PBEsol + spin-orbit coupling + Landauer transport gives interstitial C at the asymmetric 52.2° grain boundary (3 -4 0)/(2 -11 10) (Σ75) in fcc Ir (site ranked 145 of 160 from the most stable by a learned potential, 0.9 solute atoms per nm²) (remark: the same calculation in r2SCAN missed its lab check on pure metals' clean boundaries; it moved off that site as it relaxed) a solute-induced increase in specific grain boundary resistance of 0.030 fΩ m², a RA product of 0.642 fΩ m², an average probability that an electron coming from the (3 -4 0) grain is reflected of 55.7 %, an average probability that an electron coming from the (2 -11 10) grain is reflected of 55.1 % and a G/A (Landauer) of 0.8630 ×10¹⁵ S/m².
PBEsol + spin-orbit coupling + Landauer transport predicts that S at the Σ3 (111)[1-10] STGB in bcc W (interstitial impurity, 2.87 impurity atoms per nm²) (remark: the same calculation in r2SCAN missed its lab check on pure metals' clean boundaries; the functionals differ widely on the added resistance; may not be converged) has a solute-induced increase in specific grain boundary resistance of -0.020 fΩ m², a RA product of 1.43 fΩ m², a mean electron reflection probability of 53.0 % and a G/A (Landauer) of 0.3721 ×10¹⁵ S/m².